First-principles data

[HSE] diamond-cubic Ge [No. 227], divacancy, at the measured lattice, charge -1, spin 1/2, about Cs symmetry, nucleus: Ge with 3 Ge at 2.48 to 2.50 Å, 3.42 Å from the atom with the most spin (remark: this charge is never the stable one; may be spin-contaminated; the isotropic part lacks core polarization): principal ⁷³Ge hyperfine value (smallest in size) = -133 MHz, principal ⁷³Ge hyperfine value (middle in size) = -133 MHz, principal ⁷³Ge hyperfine value (largest in size) = -156 MHz
[HSE] zinc-blende Si0.5Ge0.5 [No. 216], silicon vacancy, an ordered alloy, charge -3, spin 1/2, about C2v symmetry, nucleus: Ge with 3 Si at 2.43 to 2.47 Å, with the most spin, mean of 2 alike (remark: the isotropic part lacks core polarization): principal ⁷³Ge hyperfine value (smallest in size) = -198 MHz, principal ⁷³Ge hyperfine value (middle in size) = -200 MHz, principal ⁷³Ge hyperfine value (largest in size) = -223 MHz
[HSE] alpha-Al2O3 [No. 167], germanium-on-aluminum substitution paired with the aluminum vacancy, charge +1, spin 3/2, about C3 symmetry, nucleus: Ge with 6 O at 1.86 to 1.94 Å, part of the defect, 3.82 Å from the atom with the most spin (remark: a state with opposed spins is lower; the ground state is unsure; the isotropic part lacks core polarization): principal ⁷³Ge hyperfine value (smallest in size) = 0.27 MHz, principal ⁷³Ge hyperfine value (middle in size) = 0.37 MHz, principal ⁷³Ge hyperfine value (largest in size) = 0.37 MHz
[HSE] rutile GeO2 [P42/mnm], F on O's site next to a vacancy of Ge, charge -2, spin 1/2, about Cs symmetry, nucleus: Ge with 6 O at 1.77 to 1.95 Å, 3.36 Å from the atom with the most spin, mean of 2 alike (remark: the isotropic part lacks core polarization): principal ⁷³Ge hyperfine value (smallest in size) = 0.81 MHz, principal ⁷³Ge hyperfine value (middle in size) = 1.02 MHz, principal ⁷³Ge hyperfine value (largest in size) = 1.07 MHz
[HSE] wurtzite GaN [P63mc], Ge on Ga's site next to a vacancy of Ga, charge 0, spin 1, about C1 symmetry, nucleus: Ge with 4 N at 1.79 to 1.91 Å, part of the defect, 5.12 Å from the atom with the most spin (remark: the isotropic part lacks core polarization): principal ⁷³Ge hyperfine value (smallest in size) = 0.14 MHz, principal ⁷³Ge hyperfine value (middle in size) = 0.19 MHz, principal ⁷³Ge hyperfine value (largest in size) = 0.22 MHz
[HSE] low quartz (SiO2), germanium-on-silicon substitution paired with a nitrogen-on-oxygen substitution, charge 0, spin 1/2, about C1 symmetry, nucleus: Ge with 3 O at 1.73 Å and 1 N at 1.80 Å, part of the defect, 1.8 Å from the atom with the most spin (remark: the isotropic part lacks core polarization): principal ⁷³Ge hyperfine value (smallest in size) = 21.3 MHz, principal ⁷³Ge hyperfine value (middle in size) = 22.8 MHz, principal ⁷³Ge hyperfine value (largest in size) = 23.7 MHz
[HSE] 2H-AlN, germanium-on-nitrogen substitution, charge +2, spin 3/2, about C3v symmetry, nucleus: Ge with 4 Al at 2.40 to 2.44 Å, part of the defect and with the most spin (remark: the isotropic part lacks core polarization): principal ⁷³Ge hyperfine value (smallest in size) = 4.81 MHz, principal ⁷³Ge hyperfine value (middle in size) = 4.81 MHz, principal ⁷³Ge hyperfine value (largest in size) = 5.78 MHz
[HSE] c-Si, germanium substitutional paired with a zinc substitutional, charge +1, spin 3/2, about C3v symmetry, nucleus: Ge with 3 Si at 2.39 Å and 1 Zn at 2.49 Å, part of the defect, 2.49 Å from the atom with the most spin (remark: the ground state is unsure; probably depends on the cell's size; sensitive to the k-mesh; the isotropic part lacks core polarization): principal ⁷³Ge hyperfine value (smallest in size) = -2.03 MHz, principal ⁷³Ge hyperfine value (middle in size) = -2.03 MHz, principal ⁷³Ge hyperfine value (largest in size) = -16.5 MHz